Mn2GeMoO7 [No. 8], -1% biaxial strain in the (001) plane by PET-OMat-S (machine-learned potential) → volume 13.6 Å³/atom